First-principles data

AlIn4N3Sb2 [Cm] by DFT-HSE06 => density of states within about 0.2 eV of the Fermi energy 0.118 states/eV per atom
CaHfLa2O6 [R-3] by AM05 (remark: doubtful: it includes the strain energy of another functional's geometry) => formation energy -3.34 eV atom⁻¹